gas-phase reaction Si(CH3)3(NHSi(CH3)3) + HOSiH2OSiH2OH → Si(CH3)3(OSiH2OSiH2OH) + Si(CH3)3(NH2), second reactant: a molecular model of a pair of neighbouring silanols; surface modeled: silica by ωB97X-D3(BJ) → Mayer bond order of the second product's new hydrogen–nitrogen bond 0.95